formula	system	theory	remark	atoms-in-molecules (AIM) charge on C in the ground state [e]	Bader charge of C with the core hole (hole charge included) [e]	change in adsorbate Bader electron population from the ground state to the core-hole state (overestimates electron transfer)	max–min spread in initial-state C 1s chemical shifts among like atoms [eV]
amorphous SiO2 bearing 4.1 OH groups per square nanometer	C atom (in C6H16NSi; bonded to 3 H and C; one of 2 alike) of the adsorbed product of the step O-H* + SiMe3(NEt2) → O-SiMe2(NEt2)* + CH4, coverage 0.69 per nm²	r2SCAN on r2SCAN+rVV10 geometries	one small patch, and a learned potential made the glass; the surface is metastable, as it has a lower form; the product may have lower forms	0.01	-1.10	0.05	0.24